Formula, Symmetry, Method, Result
orthorhombic HfNb2Mo2, Cmcm, r²SCAN, imaginary part of the interband dielectric function at 3 eV 19; imaginary part of the interband dielectric function at 5 eV 16
cubic La3Rh4Ga4, I-43m, r²SCAN, imaginary part of the interband dielectric function at 3 eV 11; imaginary part of the interband dielectric function at 5 eV 8.2
orthorhombic Li2InSn, Pmmn, r²SCAN, imaginary part of the interband dielectric function at 0.5 eV 45; imaginary part of the interband dielectric function at 0.75 eV 55; imaginary part of the interband dielectric function at 1 eV 42; imaginary part of the interband dielectric function at 1.25 eV 41; imaginary part of the interband dielectric function at 1.5 eV 29; imaginary part of the interband dielectric function at 2 eV 20
Hf4Co3Ru, I4/mmm, r²SCAN, imaginary part of the interband dielectric function at 0.5 eV 49; imaginary part of the interband dielectric function at 0.75 eV 22; imaginary part of the interband dielectric function at 1 eV 14; imaginary part of the interband dielectric function at 1.25 eV 14; imaginary part of the interband dielectric function at 1.5 eV 14; imaginary part of the interband dielectric function at 2 eV 14